Computed values

According to rev-vdW-DF2, the band of the skeletal bend at CH bonded to two C and Hf (mixed with the skeletal bend at Hf bonded to 11 C and O; the highest in wavenumber of 3 such; 2 modes per cell) at the reacting site after the step O-H* + Hf(MeCp)2Me(OMe) → O-Hf(MeCp)2Me* + MeOH on hydroxylated α-cristobalite SiO2(101) (single silanols, 4.9 OH/nm²) (in-plane cell area of 1.6 nm²) (remark: not checked against measurements; the product may have lower forms) has an infrared intensity per cell for polarization perpendicular to the surface of 0.5 km/mol.